First-principles data

Calculations on Sr₄Hf₃O₁₀ in the Ruddlesden-Popper structure (SG P21/c, stress = 0, ideal RP axes a ≤ b) with r2SCAN+rVV10 (remark: the Ruddlesden-Popper cell can't hold tilts that may lower it) yield a lattice parameter a of 4.079 angstrom, a b-axis length of 4.079 angstrom, a c-axis lattice constant of 28.987 angstrom and a cell volume per formula unit of 241.19 Å³. With DFT-r2SCAN, we obtain for B on N's site in wurtzite InN (P63mc) a minimum B–N interatomic distance in charge state +2 of 1.30 angstrom and a B off-site displacement, q = +2 of 2.99 angstrom. Calculations on an In atom (bonded to 5 O; 3.58 Å from the defect) at an O vacancy holding one H (charge -1; as H on metal; the missing O was bonded to 3 In; nearest metals In at 1.5 Å, In at 2.1 Å, In at 2.4 Å, Zn at 2.4 Å and In at 3.6 Å) in amorphous In-Zn-O with In:Zn = 2:1 with HSE06 on r2SCAN geometries (remark: such values missed their lab check, which had only other elements; a learned potential made the glass; it may ionize in a larger cell; metals trap two of the electrons, and in HSE06 such forms are almost never as stable as charge +1; includes a lasting rearrangement of the glass) yield a ¹¹⁵In nuclear quadrupole coupling constant (C_Q) of 336 MHz. With scalar-relativistic r2SCAN, we obtain for a pair of neutral B and Y atoms in vacuum (lowest-lying state found, rV(r)/(Z_1Z_2) in atomic units) (remark: not checked against measurements) a ratio of the interatomic potential to the unscreened nuclear Coulomb repulsion at 0.125 Å of 0.408, a ratio of the interatomic potential to the unscreened nuclear Coulomb repulsion at 0.15 Å of 0.353, a ratio of the interatomic potential to the unscreened nuclear Coulomb repulsion at 0.2 Å of 0.273, a ratio of the interatomic potential to the unscreened nuclear Coulomb repulsion at 0.25 Å of 0.221, a ratio of the interatomic potential to the unscreened nuclear Coulomb repulsion at 0.3 Å of 0.182 and a ratio of the interatomic potential to the unscreened nuclear Coulomb repulsion at 0.35 Å of 0.148. Calculations on sulfur at a substitutional silicon site at the extrinsic stacking fault on the (111) plane in SiC (F4̄3m) (net charge 0 e) with HSE06 on r2SCAN geometries (remark: not checked against measurements; a lower structure may be missing) yield a segregation energy at the site closest to the fault plane (negative = bound) of 0.036 eV and a minimum segregation energy among sites near the fault, negative if attractive of 0.023 eV. Calculations on the antipolar Pbca phase of ZrO₂ with 3.12% of the cations replaced by Gd, another 3.12% by Sc and 1.56% of the O atoms removed for charge compensation (stress-free, Zr₃₀GdScO₆₃ SQS supercell, one configuration) with r2SCAN+rVV10 (remark: not checked against measurements) yield an E − E_Pca2_1 of -10.3 meV per formula unit. With r2SCAN+rVV10//rev-vdW-DF2, we obtain for Al(C₂H₅)₃* + CuI* -> Al(C₂H₅)₃I* + Cu* on Al-terminated θ-CuAl₂ (001) (remark: the same calculation in rev-vdW-DF2 missed its lab check; the surface itself rearranges; further bonds break past the saddle) a ΔE‡ from the separately adsorbed reactants of 0.35 eV. Calculations on a P atom (bonded to 3 H, and to Hf of the surface) of intact adsorbed PH3 on am-HfO₂ with a surface OH concentration of 6.7 per nm² (areal coverage of 0.84 per square nanometer) with HSE06 ΔSCF on r2SCAN+rVV10 geometries (remark: its lab check passed, but had no case like this; one small patch, and a learned potential made the glass) yield a P 2p3/2 binding energy (referenced to the vacuum level of the adsorbate-free surface, calibrated to one measured line) of 136.07 eV. Calculations on Mo_2 on Si(100)-(2×1) fully terminated by Cl at one Cl per dimer atom (lowest-energy isomer located, incl. any surface reaction) with rev-vdW-DF2 (remark: the same calculation in r2SCAN+rVV10 missed its lab check; may include a change of the surface itself; it reacts with the surface, and a lower structure may well be missing) yield a formation energy per atom with respect to bulk metal of 1.98 eV and a per-atom atomization energy of the supported cluster, to free atoms and the bare surface of 4.78 eV. Calculations on a free-standing (1̄01) slab of monoclinic (P21/c) Hf₀.₅Zr₀.₅O₂ with 8 cation layers (Hf and Zr planes interleaved one by one, +1.5% applied biaxial strain, both faces bare) with one-shot HSE06 on r2SCAN+rVV10 orbitals and geometries (remark: not checked against measurements; the k-mesh can miss a band edge) yield an electron affinity measured from the bulk E_C to the mean of the two surface vacuum levels of 1.80 eV. Calculations on a silicon dopant on a nitrogen site in 2H-AlN (net spin moment: 1 μB for charge +4, 2 μB for charge +3) with HSE06 + one-dimensional multiphonon theory (remark: it has rearranged away from the named sites; one charge is never the lowest (negative U); an unsure charge correction; one vibration describes it poorly; the repulsion is overstated; such values missed their lab check badly, and real capture can be far faster) yield a σ_p (direct multiphonon, 300 K, q = +3) of 4.1e-22 cm², a σ_p (direct multiphonon, 150 K, q = +3) of 2.6e-24 cm², a σ_p (direct multiphonon, 450 K, q = +3) of 4.2e-21 cm², a nonradiative hole capture coefficient at 300 K, direct multiphonon emission, for a centre initially in charge state +3 of 3.8e-15 cm³/s and a thermal activation energy of σ_p near 300 K, hole capture by the defect in charge state +3 of 0.16 eV. With r2SCAN+rVV10//rev-vdW-DF2, we obtain for HCl* dissociation to Cl* and H* on the Si-terminated Mo₃Si(110) surface (remark: the same calculation in rev-vdW-DF2 missed its lab check; the saddle is mainly another motion than the bond's breaking) a forward barrier E_a,fwd, referenced to the adsorbed reactant of 0.06 eV and an apparent activation barrier, referenced to the gas-phase reactant of -0.26 eV.